orthorhombic Sc$_2$AlN$_3$ [Immm], at 10 GPa; GW (G0W0@HSE06); computed E$_g$^dir 3.082 eV
hexagonal tungsten disilicide, -0.5% uniaxial strain along [1-100]; r2SCAN; E$_{strain}$ 0.438 meV/atom; uniaxial stress σ (positive in tension) -2.116 GPa